First-principles data

| crystal | space group | case | method | remark | result |
|---|---|---|---|---|---|
| reaction SiCl4* → SiCl3* + Cl* on Si-terminated PtSi(011) (axes b < a < c) precovered with 3.8 CH2CHCH2 per nm² | - | supercell area of 1.58 nm² | rev-vdW-DF2 | this method missed its lab check on clean surfaces' barriers; the barrier may be too high, as the path starts above the reactants' lowest state; the barrier may be too low, as DFT didn't follow the whole path | transition-state energy relative to the adsorbed reactant 1.34 eV; saddle-point energy with respect to the gaseous reactant 0.85 eV |
| diamond-cubic Ge | Fd3̄m | substitutional Bi next to substitutional As (Bi_Ge–As_Ge), total magnetic moment 0 μB for q = +2 and 1 μB for q = +1 | HISS | one charge is never the lowest (negative U); the pair isn't bound at some charges; such values missed their lab check | vertical photoionisation energy for electron release from charge state +1 0.64 eV; vertical emission energy for recombination of a valence band hole with the defect in charge state +1 0.42 eV |
| OH-covered a-HfO₂ (6.7 per nm²) | - | recoil ejection of O from the surface, O atom 3.17 Å below the topmost atom, with 3 O-Hf bonds to the surface, 12.65 eV recoil along the outward surface normal, 1.19 nm² cell, 0 K, single trajectory | r²SCAN molecular dynamics | a learned potential made the glass | normal translational energy En of O at time 4.44 fs 11.32 eV; normal translational energy En of O at time 9.31 fs 8.52 eV; normal translational energy En of O at time 14.03 fs 6.19 eV; normal translational energy En of O at time 20.72 fs 4.46 eV; normal translational energy En of O at time 28.37 fs 3.52 eV; normal translational energy En of O at time 35.28 fs 3.11 eV |
| 4H-SiC | P6₃mc | interstitial Cl (Clᵢ), 4H polytype, charge state +1 | r²SCAN | - | 2nd to 3rd shortest Cl–Si interatomic distance 2.43 angstrom; bond-stretching force constant between chlorine and each of its 2nd to 3rd closest silicon atoms 4.6 eV/Å² |
| Ir in place of one Ta atom 1.3 Å below the Al-terminated Al3Ta(110) surface | - | - | RPBE on rescaled rev-vdW-DF2 geometries | the same calculation in rev-vdW-DF2 missed its lab check on pure metals | Ir_Ta defect formation energy with chemical potentials from solid Ir and solid Ta -0.01 eV; energy change on moving the impurity to this site from an equivalent site 4.0 Å below the surface 0.17 eV |
| W_Ti-doped TiO₂ anatase (I41/amd) at 3.12% Ti-site occupancy (9.1×10^20 cm^-3) | - | neutral dopants in a periodic supercell, undoped r2SCAN lattice parameters, without SOC | TASK on r²SCAN geometries | the same calculation in HSE06 missed its lab check | calculated dopant-induced band-gap change ΔEg between host-derived band edges 0.091 eV |
| bilayer of ZrSSe (S-Zr-Se from the bottom) on HfSe₂ in AbC CaB stacking | - | stacking sequence read from the bottom up, capital letters denote anions, lattice-matched by strain | LDA | not checked against measurements; rough, as the gap is nearly or fully closed | total energy referenced to the AbC AbC stacking order 76.23 meV per unit cell; vdW gap d_vdW (atomic plane to atomic plane) 3.399 angstrom; potential step ΔV (upper minus lower vacuum) -146.2 mV |
| amorphous In-Ga-Zn-O (In:Ga:Zn = 2:1:1) | - | In atom (bonded to 6 O; 3.48 Å from the defect) at an O vacancy (charge +2; the missing O was bonded to 2 In and 1 Ga; nearest metals In at 2.0 Å, In at 2.3 Å, Ga at 2.5 Å, In at 3.1 Å and In at 3.4 Å) | r²SCAN | such values missed their lab check, which had only other elements; a learned potential made the glass; includes a lasting rearrangement of the glass | QCC C_Q for In-115 95 MHz; asymmetry parameter η of the electric field gradient tensor 0.53 |
| the aqueous cleavage of the Si-H bond of SiH(CH3)2-H (a cluster model of hydrogen-rich SiC or SiCO) by OH⁻ | - | 3 further explicit waters, etchant at 1 mol/L, associative path | DLPNO-CCSD(T)/CBS//B3LYP-D4 plus ωB97M-V/SMD solvation | this method missed its lab check | Gibbs free energy of the reactant complex relative to the separated reactants at 25 °C 29.2 kJ mol⁻¹; ΔG_TS1 relative to the sum of the isolated reactants (Si–O bond making, T = 25 °C) 74.9 kJ mol⁻¹; G_rel of the 1st intermediate (adduct, T = 25 °C, referenced to separated reactants) 68.1 kJ mol⁻¹; Gibbs free energy change ΔG on going from the separated reactants to the second TS (Si–H scission) at 25 °C 83.6 kJ mol⁻¹; relative Gibbs energy ΔG of INT2 (bond cleaved, incoming group bound to the central atom, 25 °C, separated reactants as zero) 45.0 kJ mol⁻¹; product-complex free energy at 25 °C, referenced to the free reactants -71.1 kJ mol⁻¹ |
| wurtzite AlN | P6₃mc | substitutional Si impurity at the Al site next to a substitutional O impurity at the N site (Si_Al–O_N), charge -1, spin 1/2, about Cs symmetry, nucleus: Al with 4 N at 1.87 to 1.91 Å, 5.13 Å from the atom with the most spin, mean of 2 alike | PBEsol on HSE06 geometries | - | quadrupole coupling constant CQ(²⁷Al) 3.11 MHz; net spin within the atom's Voronoi cell 0.007 electrons |
| Si(100)-(2×1):H (one H on each dimer atom) after adsorbing 2.5 HF per nm² | - | 1.18 nm² supercell | HSE06//r²SCAN+rVV10 | a rebuilt layer, which a real surface needn't reach; r2SCAN+rVV10 missed its lab check on level shifts | highest occupied state of the slab's upper half relative to the vacuum level -5.91 eV; E_CBM − E_vac for the slab's top half -3.88 eV |
| HfSiO4 | I41/amd | Co on Hf's site, net spin 4 μB at charge -1 and 3 μB at charge -2 | DD-r²SCAN | such values missed their lab check | classical (Franck-Condon) emission energy for radiative electron capture at charge -1 4.43 eV; vertical photoionisation energy for electron release from charge state -2 6.56 eV; vertical emission energy for recombination of a valence band hole with the defect in charge state -2 2.03 eV; vertical hole photoionization energy of the defect in charge state -1 4.15 eV |
| cubic OsAl | Pm3̄m | vacancy-mediated migration of Sc, starting from Sc_Os + V_Os, lowest-energy pair with Sc moved to the Al site | r²SCAN | not checked against measurements; the host rearranges differently round the pair and the lone vacancy | vacancy–solute binding energy, positive for attraction 0.22 eV |
| (101)-oriented alpha-cristobalite SiO₂ with 4.9 Q3 Si-OH surface sites per nm² | - | band of the antisymmetric Al-C stretch of CH3 bonded to two Al (mixed with the symmetric Al-C stretch of CH3 bonded to Al; one mode per cell) at the reacting site after the step O-SiMe3* + Al2Me6 → O-Al2Me5* + SiMe4 (earlier: SiMe3(NMe2) binds at O-H and loses NMe2 as HNMe2), 1.6 nm² surface cell | PBEsol | not checked against measurements; the product may have lower forms; rough, from few k-points | IR intensity per cell summed over both in-plane directions 310 km/mol |
| SiHF(ads) → SiF(ads) + H(ads) on NiSi(010) (Ni/Si termination, b < a < c) | - | - | rev-vdW-DF2 | not checked against measurements | reaction energy relative to isolated adsorbed species, without coadsorbate interactions -0.30 eV |
| sinoite (Si₂N₂O) | - | substitutional P impurity at the Si site next to a substitutional F impurity at the O site (P_Si–F_O), charge -1, spin 1/2, about C1 symmetry, nucleus: F with 1 Si at 1.59 Å, part of the defect, 3.33 Å from the atom with the most spin | HSE06 | this charge is never the stable one | net spin within the atom's Voronoi cell 0.000 electrons |
| formation of SiH₂CH₃* and H* from SiH₃CH₃* on the Co/Si-terminated CoSi(100) slab with CH₂CHCH₂ preadsorbed at a surface density of 3.4 nm⁻² | - | supercell area of 1.17 nm² | r²SCAN+rVV10//rev-vdW-DF2 | not checked against measurements; the layer rearranges into a higher form than its reference, and a lower one may exist; the slab's lower magnetic state isn't used | reaction energy relative to isolated adsorbed species, without coadsorbate interactions -0.12 eV |
| single W adatom on monolayer h-BN under 3% of biaxial tension | - | - | transition-state theory on PBEsol | the same calculation in r2SCAN+rVV10 missed its lab check on barriers; functionals disagree on its spin; the prefactor is assumed, and may be tenfold off; only a scale, as the barrier is under 3 kT | hopping rate per path in the easiest direction at 25 °C 1.2e+12 s⁻¹; hopping rate per path in the easiest direction at 100 °C 2e+12 s⁻¹; hopping rate per path in the easiest direction at 250 °C 4.2e+12 s⁻¹; hopping rate per path in the easiest direction at 400 °C 6.7e+12 s⁻¹ |
| anatase TiO₂ | - | substitutional Fe impurity at the Ti site (Fe_Ti), total magnetic moment 5 μB for q = -1 and 4 μB for q = -2 | HSE06 | the host also self-traps holes; such energies were too low in their lab check | vertical emission energy for recombination of a valence band hole with the defect in charge state -2 2.90 eV |
| hydroxylated α-Al₂O₃(0001), with 15.3 bridging OH per nm² | - | reaction O-H* + O-Ga(OH)2* → (O)2Ga(OH)* + H2O (condensation; following O-H* + GaMe3 → O-GaMe2* + CH4 and then O-GaMe2* + H2O → O-GaMe(OH)* + CH4 and then O-GaMe(OH)* + H2O → O-Ga(OH)2* + CH4; the grafted Ga is bonded to one O and one OH of the surface), cell area 1.37 nm² | transition-state theory on RPBE//r²SCAN+rVV10 | not checked against measurements | common logarithm of the barrier-crossing rate coefficient in s⁻¹ at 100 °C 1.7; common logarithm of the barrier-crossing rate coefficient in s⁻¹ at 200 °C 4.0; common logarithm of the barrier-crossing rate coefficient in s⁻¹ at 300 °C 5.5; common logarithm of the barrier-crossing rate coefficient in s⁻¹ at 400 °C 6.5 |
| hydroxylated hexagonal La₂O₃(0001) surface with 10.0 OH/nm² | - | reaction OH* + H2O2 → OOH* + H2O (surface group's replacement), 1.20 nm² supercell | HSE06-D3(BJ)//r²SCAN+rVV10 | not checked against measurements; the product isn't quite the equation's | energy change on going from the separated reactants to the separated products -0.34 eV; product-complex energy relative to the separated reactants (products adsorbed, not yet desorbed) -0.75 eV; ΔE_des of the gaseous product 0.41 eV |
| rock-salt PbSe | - | substitutional As impurity at the Se site (As_Se), μi = μi(pure element) for every species | r²SCAN+rVV10 with HSE06 band edges | not checked against measurements | E_form (EF at midgap) 1.33 eV; energetically most favorable charge state, Fermi level halfway between VBM and CBM -1 e |
| third intermediate along the aqueous HF etching pathway of SiO₂, modeled as Si-O bond cleavage in the SiF₃-OSi(OH)₃ cluster | - | 4 further explicit waters, etchant at 1 mol/L, associative path; at this point: adduct | B3LYP-D4/C-PCM | - | Si–O distance to the leaving group 1.906 angstrom |
| Ru(0001) with 0.25 ML of O in hcp hollows, (2×2) | - | band of the rock of CH3 bonded to N (mixed with the antisymmetric N-C stretch of CH3 bonded to N; the 2nd highest in wavenumber of 3 such; 12 modes per cell) at the reacting site after the step Hf(NMe2)4 → Hf(NMe2)3* + NMe2*, 1.0 nm² surface cell | rev-vdW-DF2 | such values missed their lab check in r2SCAN+rVV10; the product may have lower forms | harmonic freq. (intensity-weighted avg.) 1080 cm-1 |
| C | Fd-3m | Sc on C's site, net spin 0 μB at charge +1 and 1 μB at charge 0 | r²SCAN | the spin is unsure; may be a broken-symmetry spin state; this method missed its lab check | (0/+1) thermodynamic transition level above the valence band edge 0.38 eV; (0/+1) thermodynamic transition level below the conduction band edge 3.98 eV |
| NbN | P-6m2 | Ag on N's site, rich limits set by the pure elements or spontaneous vacancies, ignoring other compounds | RPBE on r²SCAN geometries | not checked against measurements | solution energy of Ag under Nb-rich conditions, relative to bulk Ag 8.74 eV; solution energy of Ag under N-rich conditions, relative to bulk Ag 10.65 eV |
| Pmc21 MgZnO₂ doped with 1.3×10^21 cm^-3 Nb on Zn sites (6.25% substitution) | - | neutral dopants arranged periodically in an ordered alloy, fixed undoped r2SCAN cell, without spin-orbit interaction | HSE06 on r²SCAN geometries | not checked against measurements | band center of the majority-spin Nb d impurity band in the conduction band relative to E_VBM 6.37 eV; lower edge of the majority-spin Nb d band in the conduction band relative to the VBM 6.25 eV; majority-spin Nb d CB resonance, upper edge above Ev 6.49 eV; occupation of the majority-spin Nb d level in the conduction band 0.0 %; Nb contribution to the Nb d level in the conduction band, majority-spin channel 64 % |
| amorphous InGaZnO₄ generated with a cooling rate of 3 K/ps | - | In atom (with a share of the trapped electrons; neighbours O at 2.05, 2.20 and 2.29 Å; H at 1.79 Å; nearest metal In at 2.85 Å; 1.79 Å from the defect) at an O vacancy with one H 2.9 Å away (charge -1; as H on metal; the missing O was bonded to 3 In; the metals nearest to the vacant site are In at 1.9 Å, In at 1.9 Å, In at 2.0 Å, Zn at 2.9 Å and Ga at 3.5 Å) | r²SCAN | not checked against measurements; a learned potential made the glass; metals trap two of the electrons, and in HSE06 such forms are almost never as stable as charge +1; includes a lasting rearrangement of the glass; without the cell's charged background, about 0.2 eV higher per unit of positive charge; with the core hole its sign may differ | initial-state In 1s core-level binding energy shift relative to the In average in the defect-free film 0.47 eV; In 1s binding energy shift without final-state effects, relative to the same atom in the absence of the defect 0.20 eV |
| amorphous In-Ga-Zn-O (In:Ga:Zn = 3:2:1) | - | O atom (bonded to 3 Ga; 3.88 Å from the defect) at interstitial H (charge -1; as a hydroxyl; nearest metals Ga at 2.4 Å, In at 2.8 Å, In at 3.0 Å, In at 3.2 Å and Ga at 3.2 Å) | r²SCAN | not checked against measurements; a learned potential made the glass; it may ionize in a larger cell; metals trap two of the electrons, and in HSE06 such forms are almost never as stable as charge +1; includes a lasting rearrangement of the glass; without the cell's charged background, about 0.2 eV higher per unit of positive charge; with the core hole its sign may differ | initial-state O 1s core-level binding energy shift relative to the O average in the defect-free film 0.30 eV; O 1s binding energy shift without final-state effects, relative to the same atom in the absence of the defect 0.03 eV |
| clean Rh(111) | - | C atom (in CH3; bonded to 3 H, and to 3 Rh of the surface) of the adsorbed product of the step NMe2* → NMe* + CH3* (earlier: NMe2 is adsorbed alone), surface coverage 1.01 nm⁻² | r²SCAN+rVV10 | the product may have lower forms | bond length d(C-H) 1.11 angstrom; shortest C–Rh bond length to the surface 2.24 angstrom; longest C–Rh bond length to the surface 2.28 angstrom; perpendicular height above the outermost heavy atom of the adsorbate-free substrate 1.7 angstrom |
| (0001) face of beta-Si₃N₄ carrying 6.0 OH and 6.0 NH groups per square nanometer | - | etch step (*N)2SiF2 + HF(g) + H2O(g) → (*N)SiF3 + *NH + H2O(g) (HF breaking the Si-N back bond, with H2O as the proton's relay; once the site has reacted with 1 HF; the site also has a dative bond to *NH2), cell area 1.50 nm² | HSE06-D3(BJ)//r²SCAN+rVV10 | one edge is a state of the slab's back; the surface is metastable, as it has a lower form | calculated Eg of the thin slab before reaction, surface states included 5.03 eV; E_HOMO (slab, before reaction, vs. vacuum) -7.04 eV; lowest unoccupied level of the slab relative to the vacuum level before reaction -2.01 eV; calculated post-step slab gap (thin slab, incl. surface states, free of gaseous products) 5.03 eV; E_HOMO of the reacted slab (E_vac = 0, any gas product removed) -6.85 eV; slab LUMO energy vs. vacuum after reaction, with any gas-phase product removed -1.82 eV |
| the gas-phase dissociation NiH(dmamp) → Ni(dmamp) + H | - | dmamp: 1-dimethylamino-2-methyl-2-propoxo | B2GP-PLYP-D3(BJ)//ωB97X-D3(BJ) | not checked against measurements; spin-contaminated; an electronic state is unsure | ΔE_diss(0 K) 3.38 eV |